Calculated properties

FePt3Cu2 (Cmmm), (010) surface, 17.5 Å film by r2SCAN => net spin moment 0.7 μB per atom
La2PdZn (P21/m), neutral Pd vacancy, 32-atom cell by PBEsol => N(E) within ~0.4 eV of E$_{F}$ 1.050 states/eV per atom
rhombohedral Sr$_{3}$CoIrO$_{6}$ (R-3c, #167), Sr$_{Co}^{0}$ defect, 44-atom host supercell by PBEsol (remark: doubtful: the run may have ended in a false, metastable or unconverged electronic or spin state) => N(E) within ~0.4 eV of E$_{F}$ 0.501 states/eV per atom, spin polarization near the Fermi level -37.28 %, total magnetic moment per cell 12.54 μ_B, highest spin moment of any atom 2.629 μ_B
cubic PbCl$_{3}$ (Fm-3m, #225) by MGGAC => hole effective mass m$_{h}$* harmonically averaged over directions 0.654 m₀
Hf2ZrTaSi2 (Fmm2), (110) surface, 4.5 Å film by PBEsol => work function φ 3.8 eV
half-Heusler TiNiGe by PBEsol => cell volume per atom 15 Å^3/atom
monoclinic Ga$_{7}$P$_{6}$As (Cm, #8) by LDA => calculated widest band gap in the vicinity of the Fermi level 1.352 eV, calculated energy gap between occupied and unoccupied states 1.352 eV
Ga2BN3 (Imm2), neutral N vacancy (next to 1 B), 30-atom cell, from the pure elements by r2SCAN => energy of formation 3.6 eV